Computed values

We ran r2SCAN on Nb2Pd (space group I4/mcm) (on the lattice of Nb2Ni) and found that its density of states within about 0.2 eV of the Fermi energy is 0.964 states/eV per atom.
We ran r2SCAN on ZrIrGa5 (space group P4/mmm) and found that its density of states within about 0.2 eV of the Fermi energy is 0.340 states/eV per atom.
When Sr2GaO4 (space group I4/mmm) (on the lattice of Sr2AlO4) is calculated with v2-sregTM (remark: doubtful: the average over energy may be far from the value at the Fermi level itself, and can even change the other way), the density of states within about 0.2 eV of the Fermi energy is 1.356 states/eV per atom.
When Si5C (space group P3m1) (at 6 GPa) is calculated with HSE06, the density of states within about 0.2 eV of the Fermi energy is 0.042 states/eV per atom.